DFT results

| Formula | System | Functional | Remark | E$_{TS}$ − E$_{IS}$ without zero-point energy [eV] |
|---|---|---|---|---|
| outward diffusion of P at the Ni/Si-terminated NiSi(111) surface | axes b < a < c, 1.3 P atoms/nm², from its most stable site up to 2.15 Å deep to that on the surface | RPBE on rescaled rev-vdW-DF2 geometries | not checked against measurements; metastable, as a structure with a displaced host atom lies over 1 eV lower; the saddle leads to a state with a displaced host atom; not the effective barrier, as the route passes a lower minimum that would trap the atom | 0.03 |
| inward diffusion of O at the Si-terminated NbSi2(10-12) surface | the most weakly bound atom of an adsorbed layer of 9.8 O atoms/nm² (10 per cell), with the others left on the surface, from its most stable site up to 2.15 Å deep to that 2.15 to 4.3 Å deep | r2SCAN+rVV10 on rescaled rev-vdW-DF2 geometries | not checked against measurements; the layer reconstructs the surface, and other reconstructions may be lower; metastable, as a structure with another adatom moved lies lower; not the effective barrier, as the route passes a lower minimum that would trap the atom | 3.49 |
| Si out-diffusion at the Ir(111) surface | 1.7 silicon atoms per square nanometre, from its most stable site 2.15 to 4.3 Å down to its most stable site on the surface | RPBE on rescaled rev-vdW-DF2 geometries | not checked against measurements; metastable, as a structure with a displaced host atom lies over 1 eV lower; the saddle leads to a state with a displaced host atom; not the effective barrier, as the route passes a lower minimum that would trap the atom | 0.03 |
| near-surface diffusion of O away from the bulk in Al/Ir-terminated IrAl(110) | O coverage 9.8 nm⁻² (5 per cell), least strongly bound atom, lowest-energy site at depth 2.15–4.3 Å → lowest-energy subsurface site at depth ≤ 2.15 Å, others stay on the surface | BEEF-vdW on rescaled rev-vdW-DF2 geometries | not checked against measurements; a whole plane shifted sideways, so it may depend on the slab's size; metastable, as a structure with a displaced host atom lies lower; a lower minimum on the inner side makes the barrier from there higher; the saddle leads to a state with a displaced host atom; not the effective barrier, as the route passes a lower minimum that would trap the atom | 0.64 |
| F in-diffusion at Co/Si-terminated CoSi(100) | 1.3 F nm⁻², initial state: lowest-energy site ≤ 2.15 Å deep, final state: lowest-energy site 2.15–4.3 Å deep | BEEF-vdW on rescaled rev-vdW-DF2 geometries | not checked against measurements; the saddle leads to a state with a displaced host atom; not the effective barrier, as the route passes a lower minimum that would trap the atom | 0.69 |
| penetration of atomic sulfur into the silicon-terminated (10$\bar{1}$2) surface of TaSi$_2$ | 1.0 S nm⁻², initial state: lowest-energy site ≤ 2.15 Å deep, final state: lowest-energy site 2.15–4.3 Å deep | r2SCAN+rVV10 on rescaled rev-vdW-DF2 geometries | not checked against measurements; a host atom moved far off its site; metastable, as a structure with a displaced host atom lies over 1 eV lower; the saddle leads to a state with a displaced host atom; not the effective barrier, as the route passes a lower minimum that would trap the atom | 1.18 |
| penetration of atomic nitrogen into the aluminum-terminated (110) surface of Al$_3$Ti | weakest-bound N_ads of 7 per cell (10.0 atoms nm⁻²), starting in the first 2.15 Å below the surface and ending 2.15–5 Å below it, both at minimum-energy sites, coadsorbates staying on the surface | r2SCAN+rVV10 on rescaled rev-vdW-DF2 geometries | not checked against measurements; the layer reconstructs the surface, and other reconstructions may be lower; a whole plane shifted sideways, so it may depend on the slab's size; metastable, as a structure with a displaced host atom lies lower; the saddle leads to a state with a displaced host atom; not the effective barrier, as the route passes a lower minimum that would trap the atom | 1.54 |
| O penetration into Cu(100) | weakest-bound O_ads of 3 per cell (5.1 atoms nm⁻²), starting in the first 2.15 Å below the surface and ending 2.15–4.3 Å below it, both at minimum-energy sites, coadsorbates staying on the surface | BEEF-vdW on rescaled rev-vdW-DF2 geometries | not checked against measurements; not the effective barrier, as the route passes a lower minimum that would trap the atom | 0.80 |
| inward diffusion of O at the Sc-terminated ScSi(010) surface | axes c < a < b, the most weakly bound atom of an adsorbed layer of 10.3 O atoms/nm² (6 per cell), with the others left on the surface, from its most stable site up to 2.15 Å deep to that 2.15 to 4.3 Å deep | rev-vdW-DF2 | not checked against measurements; a whole plane shifted sideways, so it may depend on the slab's size; metastable, as a structure with another adatom moved lies lower; the saddle leads to a state with a displaced host atom; not the effective barrier, as the route passes a lower minimum that would trap the atom | 0.95 |
| O out-diffusion at the stepped Rh(211) surface | O coverage 9.9 nm⁻² (7 per cell), least strongly bound atom, lowest-energy site at depth 2.15–4.3 Å → lowest-energy subsurface site at depth ≤ 2.15 Å, others stay on the surface | RPBE on rescaled rev-vdW-DF2 geometries | not checked against measurements; a whole plane shifted sideways, so it may depend on the slab's size; a lower route may have been missed; not the effective barrier, as the route passes a lower minimum that would trap the atom | 1.57 |
| outward diffusion of O at the Ru/Si-terminated CsCl-type RuSi(110) surface | O coverage 9.6 nm⁻² (7 per cell), least strongly bound atom, lowest-energy site at depth 2.15–4.3 Å → lowest-energy subsurface site at depth ≤ 2.15 Å, others stay on the surface | r2SCAN+rVV10 on rescaled rev-vdW-DF2 geometries | not checked against measurements; the layer reconstructs the surface, and other reconstructions may be lower; a whole plane shifted sideways, so it may depend on the slab's size; the saddle leads to a state with another adatom moved; not the effective barrier, as the route passes a lower minimum that would trap the atom | 0.72 |
| inward diffusion of H at the N-terminated ε-TaN(10-11) surface | the most weakly bound atom of an adsorbed layer of 9.5 H atoms/nm² (8 per cell), with the others left on the surface, from its most stable site up to 2.15 Å deep to that 2.15 to 4.3 Å deep | BEEF-vdW on rescaled rev-vdW-DF2 geometries | not checked against measurements; not the effective barrier, as the route passes a lower minimum that would trap the atom | 2.13 |
| diffusion of subsurface O toward the Si-terminated Mo$_3$Si(110) surface | O coverage 4.4 nm⁻² (3 per cell), least strongly bound atom, lowest-energy site at depth 2.15–4.3 Å → lowest-energy subsurface site at depth ≤ 2.15 Å, others stay on the surface | r2SCAN+rVV10 on rescaled rev-vdW-DF2 geometries | not checked against measurements; not the effective barrier, as the route passes a lower minimum that would trap the atom | 0.48 |
| penetration of atomic phosphorus into the silicon-terminated (111) surface of CoSi$_2$ | 2.0 P nm⁻², initial state: lowest-energy site ≤ 2.58 Å deep, final state: lowest-energy site 2.58–5.16 Å deep | RPBE on rescaled rev-vdW-DF2 geometries | not checked against measurements; the thin clean slab is slightly more stable with its upper planes slid; metastable, as a structure with a displaced host atom lies over 1 eV lower; a whole plane shifted sideways, so it may depend on the slab's size; a lower minimum on the outer side makes the barrier from there higher; the saddle leads to a state with a displaced host atom; not the effective barrier, as the route passes a lower minimum that would trap the atom | 0.59 |
| inward diffusion of P at the Si/Ti-terminated C54-TiSi$_2$(131) surface | axes a < b < c, 1.4 P atoms/nm², from its most stable site up to 2.15 Å deep to that 2.15 to 4.3 Å deep | r2SCAN+rVV10 on rescaled rev-vdW-DF2 geometries | not checked against measurements; a host atom moved far off its site; metastable, as a structure with a displaced host atom lies over 1 eV lower; the saddle leads to a state with a displaced host atom; not the effective barrier, as the route passes a lower minimum that would trap the atom | 0.24 |
| diffusion of subsurface Cl toward the Al-terminated Al$_3$Ta(110) surface | 1.4 chlorine atoms per square nanometre, from its most stable site 2.15 to 5 Å down to its most stable site on the surface | RPBE on rescaled rev-vdW-DF2 geometries | not checked against measurements; metastable, as a structure with a displaced host atom lies over 1 eV lower; the saddle leads to a state with a displaced host atom; not the effective barrier, as the route passes a lower minimum that would trap the atom | 0.11 |
| inward diffusion of B at the Al/Co-terminated CoAl(110) surface | 1.5 B atoms/nm², from its most stable site up to 2.15 Å deep to that 2.15 to 4.3 Å deep | BEEF-vdW on rescaled rev-vdW-DF2 geometries | not checked against measurements; run without spin, though it may be magnetic; a host atom moved far off its site; not the effective barrier, as the route passes a lower minimum that would trap the atom | 2.45 |
| diffusion of subsurface N toward the Al-terminated RuAl(100) surface | N coverage 9.8 nm⁻² (7 per cell), least strongly bound atom, lowest-energy site at depth 2.15–4.3 Å → lowest-energy subsurface site at depth ≤ 2.15 Å, others stay on the surface | RPBE on rescaled rev-vdW-DF2 geometries | not checked against measurements; the saddle leads to a state with another adatom moved; not the effective barrier, as the route passes a lower minimum that would trap the atom | 1.57 |
| outward diffusion of F at the Al-terminated γ-TiAl(110) surface | indices of the four-atom cell, the most weakly bound atom of an adsorbed layer of 4.4 F atoms/nm² (3 per cell), with the others left on the surface, from its most stable site 2.15 to 5 Å deep to that up to 2.15 Å deep | rev-vdW-DF2 | not checked against measurements; not the effective barrier, as the route passes a lower minimum that would trap the atom | 0.42 |
| surfaceward diffusion of S at RhSi(011) with the MnP structure (Si termination) | axis convention b < a < c, θ(S) = 1.3 nm⁻², hop from the preferred site 0–2.15 Å deep to the preferred adsorption site | BEEF-vdW on rescaled rev-vdW-DF2 geometries | not checked against measurements; metastable, as a structure with a displaced host atom lies over 1 eV lower; the saddle leads to a state with a displaced host atom; not the effective barrier, as the route passes a lower minimum that would trap the atom | 0.18 |